CaLa2RuO6 [P21/c] by r2SCAN -> elastic constant C11 229 GPa, elastic constant C12 143 GPa, elastic constant C13 101 GPa, elastic constant C22 189 GPa, elastic constant C23 114 GPa, elastic constant C33 208 GPa